* CdSeMoO6, sheet: HSE06@PBE electron affinity 4.59 eV
* GaInS₂, 2D sheet, on the lattice of InGaSe2: PET-OMat-S (machine-learned potential) (remark: without LO-TO splitting) highest zone-center phonon frequency 273 cm⁻¹
* M'-type TaGdO₄: CHGNet 0.3.0 (machine-learned potential) lowest optical phonon at the zone centre (negative if imaginary) 86.82 cm⁻¹
* CdI2-type HfS₂, +1% uniaxial strain along [1-100]: GW (G₀W₀@PBEsol) theoretical smallest direct gap 2.722 eV